Task: estimate the r²SCAN linear response result for monoclinic KAgFe2Te4 (#3).
Answer: Weiss constant θ from linear-response J_ij -1627 K

Task: estimate the r2SCAN result for monoclinic cesium trichlorochromate(II) (#15).
Answer: computed E_g (direct) 1.20 eV

Q: What does r2SCAN give for rhombohedral Ti2Co4CdSn (#166)?
A: The density ρ is 8.39 g/cm³, the energy above the convex hull of competing phases is 83 meV atom⁻¹, the cohesive energy E_c is 4.29 eV per atom and the density of states at the Fermi level is 0.35 per eV per atom.

Q: What does PBEsol+DMFT at 600 K give for KMnGaAs2 (I-4m2) (double counting: following, kelvin: 600)?
A: The magnetic-ion character at the poorer band edge in DMFT, set to 0 if gapless or if a wide band determines the gap is 0.0 %.

Q: What does PBE give for orthorhombic Ba5Al12 (#71)?
A: The computed E_gap is 0.00 eV.

Q: What does r2SCAN give for tetragonal Rb2AgCuF6 (#127)?
A: The volume is 15.5 Å³ per atom.

Task: estimate the r2SCAN result for KGeH3 (Pnma).
Answer: volume 16.6 Å³ per atom

Q: What does r²SCAN+D4 give for orthorhombic GeH2Cl2 (#36)?
A: The density ρ is 2.19 g/cm³ and the energy above the convex hull of competing phases is 24 meV atom⁻¹.

Task: estimate the r2SCAN result for TlCuMnTe2 (Cc).
Answer: ΔE_f -0.35 eV per atom

Task: estimate the r²SCAN+rVV10 result for cubic spinel cobalt ferrite.
Answer: volume 10.4 Å³ per atom

Q: What does r²SCAN+rVV10 give for tetragonal tricalcium diarsenide (#115)?
A: The computed E_gap is 1.12 eV.

Q: What does r²SCAN+rVV10 give for rhombohedral AuGaO2 (#166)?
A: The volume is 11.9 Å³ per atom.

Q: What does r2SCAN give for rhombohedral ordered BSe0.2S0.8 (#166)?
A: The volume is 15.0 Å³ per atom.

Task: estimate the r2SCAN result for CsFeF4 (I-42m).
Answer: density ρ 3.08 g/cm³, energy above the convex hull of competing phases 134 meV atom⁻¹ and cohesive energy E_c 4.18 eV per atom

Task: estimate the r2SCAN result for Sr2LaNbO6 (Pc).
Answer: net magnetic moment μ 0.00 μB/atom

Task: estimate the r2SCAN result for monoclinic Al2SiO2N2 (#6).
Answer: ΔE_f -2.23 eV per atom

Q: What does G0W0 with the Bethe-Salpeter equation (from r²SCAN) give for orthorhombic CsPH2 (#63) (remark: estimated for the indirect exciton, with the direct one at 3.48 eV)?
A: The computed optical gap E_opt from G_0W_0 plus the Bethe-Salpeter equation is 3.18 eV.

Task: estimate the r2SCAN result for Cu2MgO3 (Pmmn).
Answer: spin polarisation of the current along its most favourable direction 0.0 %, maximal altermagnetic spin-splitting energy 0.00 eV, mean altermagnetic band splitting 0.000 eV and E(lowest non-altermagnetic order) − E(lowest altermagnetic order) -115.9 meV per magnetic atom

Q: What does r2SCAN give for trigonal KB2O3F (#147)?
A: The ΔE_f is -2.71 eV per atom.

Q: What does r2SCAN give for Ca5Pd2Pb (I4/mcm) (no spin)?
A: The volume is 28.4 Å³ per atom.

Q: What does r2SCAN give for tetragonal Li2PdH2 (#139)?
A: The current spin polarisation (positive for majority spin) is 0.0 %.

Task: estimate the r²SCAN+U result for monoclinic Ni7Ti2O11 (#12).
Answer: ΔE_f -1.81 eV per atom

Q: What does PBEsol give for TlMnO2 (P-1)?
A: The volume is 16.2 Å³ per atom.

Q: What does r2SCAN give for EuIr2B2 (Fddd)?
A: The density ρ is 12.34 g/cm³, the energy above the convex hull of competing phases is -82 meV atom⁻¹, the cohesive energy E_c is 6.55 eV per atom and the density of states at the Fermi level is 0.36 per eV per atom.